Calculated properties

* an As vacancy with added Cl near the interface of Al2O3 on cation-terminated In0.5Ga0.5As(001), 2.0 Å into the In0.5Ga0.5As from interface 1, the upper cation-terminated (001) face of In0.5Ga0.5As against Al2O3: HISS (remark: one site in one model; a metastable level in HSE06; the same calculation in HSE06 missed its lab check) transition level above valence band of In0.5Ga0.5As (+1/0) 0.57 eV